According to GGA-PBEsol, an intermetallic Au$_{8}$AgIn$_{2}$(001) slab (space group Immm) (11.8 Å thick film) has a surface energy of 1.04 J/m².
According to r2SCAN meta-GGA, Li3VOF5 (space group P1) has a lattice constant a of 4.933 Å, a lattice constant b of 4.940 Å and a lattice constant c of 5.152 Å.
According to r2SCAN meta-GGA, an intermetallic W$_{2}$Mo(001) slab (space group Cmcm) (11.1 Å thick film) has a work function of 4.68 eV.
According to GGA-PBEsol, Sc2SiS (space group R-3m) has a formation energy of -1.35 eV per atom.
According to TM, the (010) surface plane of mercury gallium selenide (HgGa$_{2}$Se$_{2}$) (space group C2/m) (7.5 Å thick film) has an electron affinity of 3.92 eV.
According to HSE06 hybrid DFT, an intermetallic IrCo(10-11) slab (space group R-3m) (6.8 Å thick film) (remark: doubtful: the cells may be in different spin or electronic states, so their differences needn't come from the stated change) has a net magnetic moment of 1.05 μB per atom.
According to HSE06 hybrid DFT, a neutral Ni-on-Ga antisite (site 2 of 3) in Ni4AuGa3 (space group P4/mmm) (32-atom cell, from the pure elements) (remark: doubtful: it includes the strain energy of another functional's geometry) has a formation energy of 1.52 eV.
According to HSE06 hybrid DFT, zirconium palladium silicide (Zr$_{2}$PdSi$_{2}$) (space group Immm) has a density of states within about 0.2 eV of the Fermi level of 0.444 states/eV per atom.
At the SCAN+rVV10 level, Sb substituting for Bi in BaInBi4 (space group F-43m) (25% Sb) (remark: doubtful: the cells may differ in a second way, such as a distortion that only some of them made, so their differences needn't come from the stated change) shows a reflectance at 589 nm of 62.47 %, a refractive index at 589 nm of 2.483, an extinction coefficient at 589 nm of 3.787, a refractive index at 193 nm of 0.612 and an extinction coefficient at 193 nm of 1.855.
At the HISS+SOC level, an In$_{5}$P$_{3}$Sb$_{2}$(100) slab (space group C2) (19.4 Å thick film) shows an ionization potential of 4.77 eV.
At the r2SCAN+D3(BJ) level, a sheet of NiSe2 (space group P-3m1) (1 layer) shows a cleavage energy of 0.57 J/m².
According to PET-OMat-S+D3(BJ) (machine-learned potential), Ga$_{2}$TeSe (space group P3m1) has a lowest optical phonon at the zone centre (negative if imaginary) of 19.74 cm⁻¹.
According to r2SCAN meta-GGA, intermetallic Mg$_{2}$Pd$_{3}$Sn (space group P-3m1) has a volume of 16.4 Å³ per atom.
At the GGA-PBEsol level, a neutral H interstitial in TlSe-type KInS2 (space group I4/mcm) (32-atom cell, from the pure elements) shows a formation energy of 1.86 eV.
At the HSE06 hybrid DFT level, intermetallic Zr$_{2}$Ir$_{3}$In$_{2}$ (space group R-3m) shows a density of states within about 0.4 eV of the Fermi level of 0.222 states/eV per atom, a shear modulus (Hill average) of 62.07 GPa, a Young's modulus (Hill average) of 165.6 GPa, an elastic constant C11 of 274.7 GPa, an elastic constant C12 of 125.0 GPa and an elastic constant C13 of 110.5 GPa.
According to GGA-PBEsol, intermetallic Mg$_{4}$Pt$_{2}$PdAu (space group R-3m) has a density of states within about 0.2 eV of the Fermi level of 0.366 states/eV per atom, an elastic constant C11 of 186.5 GPa, an elastic constant C12 of 92.02 GPa, an elastic constant C13 of 66.06 GPa, an elastic constant C33 of 211.0 GPa and an elastic constant C44 of 21.86 GPa.
According to r2SCAN meta-GGA, an intermetallic Pd$_{2}$Bi(10-10) slab (space group P-62m) (13.3 Å thick film) has a density of states within about 0.2 eV of the Fermi level of 0.457 states/eV per atom.
According to HSE12s+SOC, $\mathrm{Zn_{Cd}}$ (site 4 of 6) in cadmium mercury selenide (Cd$_{6}$HgSe$_{7}$) (space group R3m) (site fraction 1/18) has a computed widest gap near the Fermi level of 0.990 eV and a computed gap between filled and empty levels of 0.990 eV.
According to HSE06+D3(BJ), neutral $\mathrm{V_{Zr}}$ (site 2 of 3) in Zr$_{5}$P$_{2}$S$_{4}$ (space group R-3m) (33-atom supercell, elemental reference states) (remark: doubtful: it includes the strain energy of another functional's geometry) has a formation energy of 2.99 eV.
At the r2SCAN+rVV10 level, neutral $\mathrm{V_{Mg}}$ (site 5 of 5) in magnesium antimonide (Mg$_{15}$Sb) (space group P-6m2) (periodic cell with 48 atoms) shows a density of states within about 0.4 eV of the Fermi level of 0.374 states/eV per atom.
At the HSE06 hybrid DFT level, $\mathrm{Ti_{Y}}$ (site 2 of 2) in yttrium zinc oxide (Y$_{2}$ZnO$_{4}$) (space group C2/m) (site fraction 1/8) shows a computed widest gap near the Fermi level of 2.238 eV, a computed gap between filled and empty levels of 1.145 eV, a net spin moment of the cell of 1 μB and a largest spin moment on one atom of 0.071 μB.
According to HSE06 hybrid DFT, AlHf$_{2}$N MAX phase has a density of states within about 0.2 eV of the Fermi level of 0.288 states/eV per atom.
At the PBE0 level, barium strontium palladium telluride (Ba$_{3}$SrPd$_{4}$Te$_{4}$) (space group C2) shows a computed band gap of 1.61 eV.
According to DFT-LDA, $\mathrm{Pb_{In}}$ in silver indium telluride (AgInTe$_{2}$) (space group I-42d) (site fraction 1/8) (remark: doubtful: it includes the strain energy of another functional's geometry) has a substitution energy of 0.87 eV.
At the HSE06 hybrid DFT level, the (100) surface plane of hafnium iron germanide (HfFe$_{4}$Ge$_{2}$) (space group P4$_{2}$/mnm) (10.4 Å thick film) shows a computed band gap of 0.00 eV.
At the GGA-PBEsol level, neutral $\mathrm{V_{Pt}}$ (next to 6 Pt and 6 Rh) in intermetallic Rh$_{3}$Pt$_{5}$ (space group C2) (32-atom supercell, Pt-rich conditions) shows a formation energy of 1.37 eV.
At the MS-PBEl level, a (10-10)-oriented film of intermetallic Fe$_{3}$Sn (around 9 Å in thickness) shows a computed band gap of 0.00 eV.
At the r2SCAN meta-GGA level, a neutral Zn vacancy in Ca2Pd3Zn (space group R-3m) (24-atom cell) shows a density of states within about 0.4 eV of the Fermi level of 0.350 states/eV per atom.
According to r2SCAN meta-GGA, a (010) film of TiVO4 (about 8 Å thick ({100} on the underlying tetragonal axes)) (remark: doubtful) has an electron affinity of 4.46 eV.
At the optB88-vdW level, Ge substituting for Pb (next to 6 S) in MgPb3S2Se2 (space group R3m) (1 in 12) (remark: doubtful: it includes the strain energy of another functional's geometry) shows a substitution energy of 0.76 eV.
At the r2SCAN meta-GGA level, Ba$_{2}$GeAs$_{2}$ (space group P2$_{1}$/c) shows a mean distance from Ba to its 7 nearest neighbours of 3.434 Å.
According to r2SCAN meta-GGA, intermetallic Nb$_{3}$Hg$_{2}$ (space group I4/mmm) has a density of states within about 0.4 eV of the Fermi level of 0.599 states/eV per atom, a shear modulus (Hill average) of 44.62 GPa, a Young's modulus (Hill average) of 119.6 GPa, a Poisson's ratio (Hill average) of 0.340, a longitudinal speed of sound in a polycrystal of 3.958 km/s and a transverse speed of sound in a polycrystal of 1.948 km/s.